crystal; system; method; remark; new N–Li bond length in the product [angstrom]
LiF (100) surface; ligand transfer F* + Al(NMe2)3 → NMe2* + AlF(NMe2)2, which hands NMe2 to a top Li atom (originally bonded to 5 F), periodic surface cell, 1.18 nm² in area; r2SCAN+rVV10; "a surface atom is also pulled from its site; the product has a lower form"; 1.90